Calculated properties

Compound & Symmetry & Case & Method & Remark & Direction-averaged hole mass m$_{h}$ (harmonic mean) [mₑ] \\
\hline
BiCa$_{8}$SbTe$_{4}$Br$_{2}$ & C222 & - & r2SCAN & - & 0.351 \\
BaSiP2O8 & C2/m & -0.8% biaxial strain in the (001) plane & r2SCAN & doubtful & 2.105 \\
C$_{8}$H$_{6}$BrN$_{3}$O$_{2}$ & P$\bar{1}$ & -2.4% biaxial strain in the (001) plane & rVV10 & doubtful & 2.853 \\
Ba3SnS4 & P4/mmm & - & r2SCAN & - & 0.241 \\